DFT results

We ran DD-PBE0 on fluorine incorporated in place of oxygen in an amorphous In-Zn-O network (In-to-Zn ratio of 1 to 1) (O site, host d(O–Zn) = 1.92, 1.96, 2.04 Å and d(O–In) = 2.21 Å, E_F = E_CBM, μ = ½E(F₂) and ½E(O₂)) (remark: a learned potential made the glass; not checked against measurements; one site in one model; includes a lasting rearrangement of the glass) and found that its formation energy (charge +1) is -1.44 eV.

We ran optB88-vdW//rev-vdW-DF2 on CHCCHCHC* on Al-terminated θ-CuAl₂(001) (remark: the same calculation in rev-vdW-DF2 missed its lab check) and found that its formation energy (against CH4(g) and H2(g)) is 5.48 eV.

We ran optB88-vdW//rev-vdW-DF2 on CCHCH2CCCH2CHC adsorbed on Ir(211) (remark: the same calculation in rev-vdW-DF2 missed its lab check) and found that its formation energy (against CH4(g) and H2(g)) is 7.42 eV.

When Cl interstitial in amorphous InGaZnO₄ (cooling rate 270 K/ps) (mean over sites, E_F = E_CBM, vs. ½Cl₂) is calculated with HSE06 (relaxed in HSE06) (remark: a learned potential made the glass; not checked against measurements), the formation energy (charge -1) is -1.09 eV.

When Si₃N₄/Si(001) interface with a nearby nitrogen vacancy (0.5 Å into the Si from interface 2, at a site bonded to 3 Si, Fermi level at the VBM of Si, against N2 molecules) is calculated with r2SCAN meta-GGA (remark: one site in one model; not converged with the cell's size; not checked against measurements), the formation energy (charge -1) is 3.80 eV.

When SiN(CH3)2 adsorbed on Si-terminated NiSi2(111) is calculated with optB88-vdW//rev-vdW-DF2 (remark: the same calculation in rev-vdW-DF2 missed its lab check), the formation energy (against CH4(g), NH3(g), SiH4(g) and H2(g)) is 0.86 eV.

When CH₃C(CH₂)NCCH on the Co/Si-terminated (100) surface of CoSi is calculated with optB88-vdW//rev-vdW-DF2 (remark: the same calculation in rev-vdW-DF2 missed its lab check), the formation energy (against CH4(g), NH3(g) and H2(g)) is 5.38 eV.

When Ti(CH₃)I₃ on Al-terminated γ-TiAl(110) is calculated with optB88-vdW//rev-vdW-DF2 (remark: the same calculation in rev-vdW-DF2 missed its lab check), the formation energy (against Ti(s), CH4(g), HI(g) and H2(g)) is -5.31 eV.

When AlH(CH₃) on the Al/Ni-terminated (110) surface of NiAl is calculated with RPBE//rev-vdW-DF2 (remark: the same calculation in rev-vdW-DF2 missed its lab check), the formation energy (against Al(s) and CH4(g)) is -0.11 eV.

When BBB adsorbed on Si-terminated CoSi2(111) is calculated with RPBE//rev-vdW-DF2 (remark: the same calculation in rev-vdW-DF2 missed its lab check; a pose that displaces a surface atom is lower), the formation energy (against BH3(g) and H2(g)) is -0.66 eV.

When molecular O₂ at an interstitial site in a-Ga-Zn-O (Ga:Zn atomic ratio 5:1) (adjacent to a void, where the charge 0 state is a triplet O₂ molecule with no metal bound to either O, Fermi energy at the conduction band edge, relative to gaseous O₂) is calculated with HSE06 (relaxed in HSE06) (remark: a learned potential made the glass; not checked against measurements, and a related check on crystals missed; without dispersion; one site in one model), the formation energy (charge 0) is 0.95 eV, the formation energy (charge -1) is -0.36 eV and the formation energy (charge -2) is -1.23 eV.

When SiHCl2 adsorbed on Si-terminated HfSi(210) (axes b < c < a) is calculated with rev-vdW-DF2 (remark: this method missed its lab check), the formation energy (against HCl(g), SiH4(g) and H2(g)) is -3.28 eV.

When the N_O defect in a-In-Ga-Zn-O with a cation ratio of In:Ga:Zn = 5:1:6 (O site, host d(O–Zn) = 1.94, 1.97, 2.03 Å and d(O–In) = 2.10 Å, E_F = E_CBM, μ = ½E(N₂) and ½E(O₂)) is calculated with HSE06 hybrid DFT (remark: a learned potential made the glass; not checked against measurements, and a related check on crystals missed; one site in one model), the formation energy (charge +1) is 5.35 eV and the formation energy (charge -1) is 4.54 eV.

When CCHCHCHC* on NiSi(010) (Ni/Si termination, cell with b < a < c) is calculated with rev-vdW-DF2 (remark: this method missed its lab check; the surface itself rearranges), the formation energy (against CH4(g) and H2(g)) is 5.87 eV.

We ran rev-vdW-DF2 on Cp adsorbed on Mo(110) precovered with 10.7 O per nm² (slab cell with a surface area of 1.12 nm²) (remark: this method missed its lab check on clean surfaces; the layer has a lower arrangement that the search missed) and found that its formation energy (against CH4(g) and H2(g)) is 4.13 eV and its change in adsorption energy from the clean surface (positive if weaker) is 0.63 eV.

When O_i defect in amorphous In-Ga-Zn oxide, cation ratio In:Ga:Zn = 1:2:1 (at a site where it rests at charge 0 as a peroxide ion, with O bonded to Ga at 1.89 Å, Zn at 2.09 Å, and O bonded to Zn at 2.03 Å, In at 2.16 Å, Fermi level at the conduction band minimum, against ½O2) is calculated with HSE06 hybrid DFT (remark: a learned potential made the glass; not checked against measurements, and a related check on crystals missed; one site in one model), the formation energy (charge 0) is 0.85 eV and the formation energy (charge -2) is -1.39 eV.